Calculated properties

spinel CuRh2Se4 (+0.8% biaxial strain in the (001) plane) was studied in MACE-MPA-0 (machine-learned potential), where its energy relative to the unstrained structure equals 0.999 meV/atom and its mean biaxial stress (tension positive) equals 0.976 GPa.
Within PBEsol, HZO in P2_1/c is found to have an E − E(C2/m) of 7.92 meV/atom.
La2ScAlO6 in R-3 was studied in MACE-MPA-0 (machine-learned potential), where its volume per atom equals 12.2 Å^3/atom.
lonsdaleite (C) in P63/mmc (+1.6% biaxial strain in the (0001) plane) was studied in RPBE, where its effective mass of electrons equals 0.40 m₀. Experiment gives unstrained C (diamond, Fd-3m) an electron mass of 0.386 m_e (single crystal, conductivity, time-resolved cyclotron resonance).
Within WC, CuCo3 in Cmmm is found to have a net magnetization of 1.24 μB/atom.
Within r2SCAN, LaY5Al2O12 in Cm (+2.25% shear strain between [001] and [010]) is found to have a calculated smallest direct gap of 5.168 eV.
NbPtS4 in P2/m (at 2 GPa) was studied in PBE+D3(BJ), where its cell length a equals 5.278 Å, its b-axis length equals 3.471 Å, its cell parameter along the c axis equals 5.889 Å, its crystal density equals 6.407 g/cm3, its mean NN distance equals 2.416 Å and its minimum first-shell distance around Nb equals 2.430 Å.
Within PBEsol, ThO2 in Fm-3m (+2% biaxial strain in the (001) plane, other dimensions held) is found to have an energy relative to the unstrained structure of 16.19 meV/atom and a mean biaxial stress (tension positive) of 9.034 GPa.
Within PET-MAD-S 1.6 (machine-learned potential), Zn2Pb2As3P in R3m is found to have an incompressibility of 54 GPa.
Within PBEsol, a nanosheet of GeScSbTe4 (remark: doubtful) is found to have an ionization potential (IP) of 3.70 eV.
Within r2SCAN, erbium disilicide in P6/mmm (-3% biaxial strain in the (0001) plane) (remark: doubtful: the run may have ended in a false, metastable or unconverged electronic or spin state) is found to have a net magnetization of 0.79 μB/atom.
Within PBE, GaAlPSb in I-4m2 (remark: doubtful: it includes the strain energy of another functional's geometry) is found to have a heat of formation of -0.27 eV per atom.
HgZnTe2 in R3m was studied in LDA, where its calculated smallest direct gap equals 0.237 eV.
Within vdW-DF-cx, ZrPCl in P-4m2 (at 1 GPa) is found to have a hole conductivity effective mass (directional harmonic mean) of 0.991 m₀.
MgFeCr4O8 in Imm2 (-0.75% uniaxial strain along [100]) was studied in PBEsol, where its calculated band-gap energy equals 0.00 eV.
rock salt cadmium sulfide was studied in LAK, where its shear sound speed (polycrystalline) equals 2.434 km s⁻¹ and its elastic Debye temperature θD equals 291.3 K. Experiment gives CdS (hexagonal, P63mc) a Debye temperature of 215 K. Experiment gives CdS (wurtzite, P63mc) a transverse speed of sound of 1.84 km/s.